compound & method & result \\
\hline
scheelite-type rubidium pertechnetate & HSE & computed minimum direct energy gap 4.93 eV \\
TiC on 1.8 nm HfO2 and 0.74 nm SiO2, cap plane with 2 Sc, oxygen plane with 3 N & GGA-PBEsol & work of separation W$_{sep}$ 6.92 J/m^2 \\